Simulation summary

diamond cubic Si, In–Au defect pair (In(Si)–Au(Si)), charge +1, spin 1/2, about Cs symmetry, nucleus: Si with 3 Si at 2.33 to 2.37 Å and 1 Au at 2.43 Å, 4.15 Å from the atom with the most spin, mean of 2 alike / HSE06 hybrid DFT (remark: rough, as it's sensitive to the k-mesh; the isotropic part lacks core polarization) / isotropic ²⁹Si hyperfine coupling a: -13.7 MHz / axial ²⁹Si hyperfine coupling b (A∥ = a + 2b): -9.06 MHz